| Compound | Symmetry | Method | Volume per atom [Å³ per atom] |
|---|---|---|---|
| Mn2CoLiS4 | I-42m | DFT-r2SCAN | 19.8 |
| TiCrF8 | C2/c | r²SCAN+U+rVV10 | 12.2 |
| VMg4O5 | R-3m | DFT-r2SCAN | 9.4 |
| V4Nb2O9 | P-3c1 | DFT-r2SCAN | 10.8 |
| Ni2Bi2O5 | P-1 | r²SCAN+U+rVV10 | 14.2 |
| Pd2NiO3 | R-3m | r²SCAN+U | 11.7 |
| VCr4CuOS7 | R3m | DFT-r2SCAN | 17.4 |
| Hg2CaAs2 | P-3m1 | r²SCAN+rVV10 | 24.2 |
| Cu2AgSe2 | P2_1/c | r²SCAN+rVV10 | 18.6 |
| Al4CrTi11 | Amm2 | DFT-r2SCAN | 16.5 |
| Al4Co8Fe3Zr | I4/mmm | DFT-r2SCAN | 11.9 |
| BaVRuH6 | Cc | r²SCANh | 11.6 |